First-principles data

| Formula | Symmetry | Functional | Mean linear thermal expansion from 300 K to 1200 K in dynamics under a potential corrected by DFT [10⁻⁶/K] |
|---|---|---|---|
| monoclinic BiSrO3 | - | PET-MAD corrected by r²SCAN, by classical dynamics | 15.0 |
| Pd3MnO8 | R-3m | PET-OMat corrected by r²SCAN, by classical dynamics | 7.9 |
| Ni2CoP2O8 | P21 | PET-OMat corrected by r²SCAN+U, by classical dynamics | 12.4 |
| HfCa2O4 | Pbam | PET-MAD corrected by r²SCAN, by classical dynamics | 12.7 |